Calculated properties

Zr5Sn3O in P63/mcm was studied in Ziman's formula (on r2SCAN's electron-phonon coupling, with PBEsol's spin-orbit correction), where its temperature coefficient of the phonon-limited resistivity at 300 K (r2SCAN, with any spin-orbit correction) equals 0.366 % per K.
TaNb4C5 in Immm was studied in Ziman's formula (on r2SCAN's electron-phonon coupling, with PBEsol's spin-orbit correction), where its temperature coefficient of the phonon-limited resistivity at 300 K (r2SCAN, with any spin-orbit correction) equals 0.398 % per K.
Cu2GeTe2Se in Imm2 was studied in Ziman's formula (on r2SCAN's electron-phonon coupling, with PBEsol's spin-orbit correction), where its temperature coefficient of the phonon-limited resistivity at 300 K (r2SCAN, with any spin-orbit correction) equals 0.351 % per K.
Y3HfN4 in C2/m (spin-orbit: if heavy) was studied in Ziman's formula (on r2SCAN's electron-phonon coupling, with PBEsol's spin-orbit correction), where its temperature coefficient of the phonon-limited resistivity at 300 K (r2SCAN, with any spin-orbit correction) equals 0.476 % per K.
La3HfPd12 in Im-3m (spin-orbit: if heavy) was studied in Ziman's formula (on r2SCAN's electron-phonon coupling, with PBEsol's spin-orbit correction), where its temperature coefficient of the phonon-limited resistivity at 300 K (r2SCAN, with any spin-orbit correction) equals 0.348 % per K.
Within Ziman's formula (on r2SCAN's electron-phonon coupling, with PBEsol's spin-orbit correction), Y4ThN5 in C2/m (spin-orbit: if heavy) is found to have a temperature coefficient of the phonon-limited resistivity at 300 K (r2SCAN, with any spin-orbit correction) of 0.462 % per K.
Sc3SnSb2 in Cmcm (spin-orbit: if heavy) was studied in Ziman's formula (on r2SCAN's electron-phonon coupling, with PBEsol's spin-orbit correction), where its temperature coefficient of the phonon-limited resistivity at 300 K (r2SCAN, with any spin-orbit correction) equals 0.358 % per K.
Within Ziman's formula (on r2SCAN's electron-phonon coupling, with PBEsol's spin-orbit correction), LaHfPd6 in P4/mmm is found to have a temperature coefficient of the phonon-limited resistivity at 300 K (r2SCAN, with any spin-orbit correction) of 0.350 % per K.
Within Ziman's formula (on r2SCAN's electron-phonon coupling, with PBEsol's spin-orbit correction), Ta2PtBe2 in P4/mbm is found to have a temperature coefficient of the phonon-limited resistivity at 300 K (r2SCAN, with any spin-orbit correction) of 0.372 % per K.
Sc2TaC2 in C2/c was studied in Ziman's formula (on r2SCAN's electron-phonon coupling, with PBEsol's spin-orbit correction), where its temperature coefficient of the phonon-limited resistivity at 300 K (r2SCAN, with any spin-orbit correction) equals 0.469 % per K.
Hf2ZrGe2 in P4/mbm was studied in Ziman's formula (on r2SCAN's electron-phonon coupling, with PBEsol's spin-orbit correction), where its temperature coefficient of the phonon-limited resistivity at 300 K (r2SCAN, with any spin-orbit correction) equals 0.359 % per K.
CsCl-type TaW was studied in Ziman's formula (on r2SCAN's electron-phonon coupling, with PBEsol's spin-orbit correction), where its temperature coefficient of the phonon-limited resistivity at 300 K (r2SCAN, with any spin-orbit correction) equals 0.362 % per K.
Within Ziman's formula (on r2SCAN's electron-phonon coupling, with PBEsol's spin-orbit correction), Ta2Ga5 in P4/mbm is found to have a temperature coefficient of the phonon-limited resistivity at 300 K (r2SCAN, with any spin-orbit correction) of 0.349 % per K.
Hf2Ti3C4 in C2/m (spin-orbit: if heavy) was studied in Ziman's formula (on r2SCAN's electron-phonon coupling, with PBEsol's spin-orbit correction), where its temperature coefficient of the phonon-limited resistivity at 300 K (r2SCAN, with any spin-orbit correction) equals 0.488 % per K.
Within Ziman's formula (on r2SCAN's electron-phonon coupling, with PBEsol's spin-orbit correction), Ti2SnC MAX phase (spin-orbit: if heavy) is found to have a temperature coefficient of the phonon-limited resistivity at 300 K (r2SCAN, with any spin-orbit correction) of 0.419 % per K.
NbPtSi in Pnma was studied in Ziman's formula (on r2SCAN's electron-phonon coupling, with PBEsol's spin-orbit correction), where its temperature coefficient of the phonon-limited resistivity at 300 K (r2SCAN, with any spin-orbit correction) equals 0.356 % per K.
Ta6RhAu in Pm-3 was studied in Ziman's formula (on r2SCAN's electron-phonon coupling, with PBEsol's spin-orbit correction), where its temperature coefficient of the phonon-limited resistivity at 300 K (r2SCAN, with any spin-orbit correction) equals 0.354 % per K.
Sc5Re2C7 in Cmmm was studied in Ziman's formula (on r2SCAN's electron-phonon coupling, with PBEsol's spin-orbit correction), where its temperature coefficient of the phonon-limited resistivity at 300 K (r2SCAN, with any spin-orbit correction) equals 0.470 % per K.
Cu2Sb in P4/nmm was studied in Ziman's formula (on r2SCAN's electron-phonon coupling, with PBEsol's spin-orbit correction), where its temperature coefficient of the phonon-limited resistivity at 300 K (r2SCAN, with any spin-orbit correction) equals 0.348 % per K.
delta-AuSn was studied in Ziman's formula (on r2SCAN's electron-phonon coupling, with PBEsol's spin-orbit correction), where its temperature coefficient of the phonon-limited resistivity at 300 K (r2SCAN, with any spin-orbit correction) equals 0.340 % per K.
KPtAg in Imma was studied in Ziman's formula (on r2SCAN's electron-phonon coupling, with PBEsol's spin-orbit correction), where its temperature coefficient of the phonon-limited resistivity at 300 K (r2SCAN, with any spin-orbit correction) equals 0.342 % per K.
Within Ziman's formula (on r2SCAN's electron-phonon coupling, with PBEsol's spin-orbit correction), Y2IrGe in Amm2 (spin-orbit: if heavy) is found to have a temperature coefficient of the phonon-limited resistivity at 300 K (r2SCAN, with any spin-orbit correction) of 0.348 % per K.
Within Ziman's formula (on r2SCAN's electron-phonon coupling, with PBEsol's spin-orbit correction), Zr4AsTe5 in C2/m is found to have a temperature coefficient of the phonon-limited resistivity at 300 K (r2SCAN, with any spin-orbit correction) of 0.345 % per K.
Within Ziman's formula (on r2SCAN's electron-phonon coupling, with PBEsol's spin-orbit correction), Sc5Bi4Se in I4/mmm is found to have a temperature coefficient of the phonon-limited resistivity at 300 K (r2SCAN, with any spin-orbit correction) of 0.346 % per K.